crystal & symmetry & functional & result \\
\hline
NiUO4 & Imma & r2SCAN+U & principal EFG component V$_{zz}$ at the Ni site -7.07 ×10²¹ V/m²; η of the EFG at Ni 0.07; abs(C$_{Q}$) for Ni 27.7 MHz; highest Ni NQR frequency 13.9 MHz \\
C$_{12}$H$_{8}$Br$_{2}$N$_{2}$O$_{2}$Ru & Pc & r2SCAN+rVV10 & principal EFG component V$_{zz}$ at the Ru site 12.4 ×10²¹ V/m²; η of the EFG at Ru 0.15; abs(C$_{Q}$) for Ru 138 MHz; highest Ru NQR frequency 41.2 MHz \\
SrAlSn$_{3}$ & I4mm & DFT (r2SCAN) & principal EFG component V$_{zz}$ at the Sr site -3.04 ×10²¹ V/m²; η of the EFG at Sr 0.00; abs(C$_{Q}$) for Sr 22.4 MHz; highest Sr NQR frequency 3.74 MHz; principal EFG component V$_{zz}$ at the Al site -0.82 ×10²¹ V/m²; η of the EFG at Al 0.00 \\
Rb3Sm3US8 & R-3m & r2SCAN+rVV10 & principal EFG component V$_{zz}$ at the Rb site -5.58 ×10²¹ V/m²; η of the EFG at Rb 0.35; abs(C$_{Q}$) for Rb 18.0 MHz; highest Rb NQR frequency 9.19 MHz \\
GeBi$_{2}$Po$_{4}$ & R-3m & r2SCAN+rVV10 & principal EFG component V$_{zz}$ at the Ge site 0.35 ×10²¹ V/m²; η of the EFG at Ge 0.00; abs(C$_{Q}$) for Ge 1.64 MHz; highest Ge NQR frequency 0.274 MHz; principal EFG component V$_{zz}$ at the Bi site 3.64 ×10²¹ V/m²; η of the EFG at Bi 0.00 \\
UBa2Rb3Te6 & C2/m & r2SCAN+rVV10 & principal EFG component V$_{zz}$ at the Ba site 3.52 ×10²¹ V/m²; η of the EFG at Ba 0.17; abs(C$_{Q}$) for Ba 20.1 MHz; highest Ba NQR frequency 10.1 MHz \\
Ta$_{2}$NbB$_{2}$ & P4/mbm & DFT (r2SCAN) & principal EFG component V$_{zz}$ at the Ta site -2.47 ×10²¹ V/m²; η of the EFG at Ta 0.82; abs(C$_{Q}$) for Ta 189 MHz; highest Ta NQR frequency 37.7 MHz; principal EFG component V$_{zz}$ at the Nb site 1.67 ×10²¹ V/m²; η of the EFG at Nb 0.00 \\
RaLaCuO$_{2}$(BO$_{3}$) & P4bm & r2SCAN+U & principal EFG component V$_{zz}$ at the Ra site 18.0 ×10²¹ V/m²; η of the EFG at Ra 0.00; principal EFG component V$_{zz}$ at the La site 1.69 ×10²¹ V/m²; η of the EFG at La 0.00; abs(C$_{Q}$) for La 8.43 MHz; highest La NQR frequency 1.81 MHz \\